Simulation summary

## niobium bismuth telluride (Nb6BiTe) [#99]
DFT (r2SCAN) results
mass per unit volume: 8.69 g cm⁻³
decomposition energy ΔEd (compound minus competing phases): 17 meV/atom
cohesive energy per atom: 5.51 eV atom⁻¹
electronic density of states at the Fermi level N(EF): 0.72 per eV per atom

## K16ZnO2(CN2)7 [#12]
r2SCAN+rVV10 results
formation enthalpy: -0.7 eV atom⁻¹

## LiIrPt3Zn3 intermetallic [#166], (10-11) surface
RPBE results
RPBE-calculated carbon adsorption energy ΔE_C*: 2.08 eV

## SrTi4Zn intermetallic [#164]
r2SCAN+rVV10 results
shear modulus: 24 GPa
Young's modulus: 60 GPa

## scandium molybdenum oxide (Sc2Mo3O12) [#230]
DFT (r2SCAN) results
magnetic moment: 0.0 μB per atom

## Ti4PdZnGa10 intermetallic [#123], (221) surface
DFT (r2SCAN) results
remark: on (221), with the saddle 0.01 eV below the gas
dissociative adsorption barrier of gas-phase H2 (r2SCAN): 0 eV

## hafnium germanide (HfGe) [#141]
DFT (r2SCAN) results
shear modulus: 63 GPa
Young's modulus: 163 GPa

## Ba2CoSbO6 [#12]
r2SCAN+U results
mass per unit volume: 6.62 g cm⁻³
decomposition energy ΔEd (compound minus competing phases): -9 meV/atom

## Rb2Zr6O6N3 [P63/mcm]
DFT (r2SCAN) results
mass per unit volume: 5.63 g cm⁻³
decomposition energy ΔEd (compound minus competing phases): 83 meV/atom
cohesive energy per atom: 6.53 eV atom⁻¹
electronic density of states at the Fermi level N(EF): 0.21 per eV per atom

## ordered LiSrGa0.75Al0.25N2 [#2]
DFT (r2SCAN) results
computed bandgap: 2.5 eV

## In2SiF6 [#225]
DFT (r2SCAN) results
computed direct gap Eg^dir: 4.09 eV

## TiTa8N [P4/nmm]
DFT (r2SCAN) results
formation enthalpy: -0.3 eV atom⁻¹